DFT results

1. trigonal Al2W3Zr3C4 (space group P3m1), tantalum at the zirconium position (TaZr) (site 2 of 3), 1 in 12: r²SCAN+SOC average DOS within approximately ±0.4 eV of the Fermi level 0.395 states/eV per atom
2. rhombohedral TlAgLi2Cl6 (space group R3), germanium at the thallium position (GeTl), 1 in 4: DFT (PBEsol) substitution energy E_sub 0.03 eV
3. ZrNb2N (space group P4/nmm), (101) surface, 9.4 Å film: MS-B86bl WF 3.58 eV
4. orthorhombic CdCu2GeSe4(110) (space group Pmn2_1), 10.4 Å film: PBEsol+D3(BJ) (remark: doubtful: it includes the strain energy of another functional's geometry) surface energy σ 0.50 J m-2
5. rhombohedral CaB2GeO6 (space group R-3), indium at the germanium position (InGe), 1 in 4: MACE-MPA-0 (machine-learned potential) substitution energy E_sub 1.02 eV
6. ZrNi4Ag (space group F-43m): rVV10 average DOS within approximately ±0.4 eV of the Fermi level 0.822 states/eV per atom
7. orthorhombic IrCa2O4 (space group Cmmm): AM05 average DOS within approximately ±0.4 eV of the Fermi level 0.423 states/eV per atom
8. orthorhombic Sn2NiCu3Ag2 (space group Pmm2): DFT-LDA average DOS within approximately ±0.4 eV of the Fermi level 0.361 states/eV per atom